Computed values

| Compound | Space group | Case | Method | Remark | Result |
|---|---|---|---|---|---|
| rhombohedral zinc orthogermanate | R-3 | - | an optimally tuned hybrid (PBE-based) | - | tuned fraction of short-range exact exchange 29.3 %; position variance ⟨r²⟩ − ⟨r⟩² of the tuning Wannier function 0.86 Å² |
| tetragonal TaMoO4 | P-42_1m | - | HSE06 | - | maximum on-site magnetic moment 1.62 μB; magnetic polarization J 0.00 T; E(lowest non-FM order) − E(FM) -32 meV per magnetic atom |
| monoclinic CHS3 | P2_1 | - | G₀W₀@r2SCAN | - | calculated Eg (G0W0) 3.01 eV |
| monoclinic gadolinium titanium tantalate | P2_1/c | pair: Ta Ti | a learned potential, in random cells that it relaxed and DFT didn't | - | E_ord (MLIP energies, cells relaxed with the MLIP and not DFT) 8 meV per atom |
| orthorhombic TlIn16Se7S16 (100) surface | Pmm2 | - | r2SCAN | perhaps lowered by a distortion | surface energy σ 0.42 J m⁻² |
| cubic AlGe7 | P-43m | - | r2SCAN | - | shear modulus 29 GPa; tensile modulus 76 GPa |
| Zn19Hf3Zr16NbN40 | Cm | interstitial H | r2SCAN | - | H binding energy (one added atom) 1.93 eV; volume occupied by a single inserted H atom 0.8 Å³ |
| rhombohedral Bi3Se4 | R-3m | - | r2SCAN+rVV10 | - | surface energy of the most stable facet and termination 0.15 J m⁻²; work function Φ for the most stable facet and termination 4.69 eV |
| Eu2Mo3O12 | Pba2 | - | r2SCAN+U | - | enthalpy of formation -2.41 eV/atom |
| cubic Ba6RuSb2 (111) surface | Fm-3m | - | r2SCAN+rVV10 | - | surface energy σ 0.39 J m⁻² |
| monoclinic Rb3MgAu10 | P2/m | - | r2SCAN | - | cell volume per atom 24.0 Å³ per atom |
| trigonal Y7Sb3Se6 | P-31m | - | r2SCAN+rVV10 | - | magnetization M 0.00 μB/atom |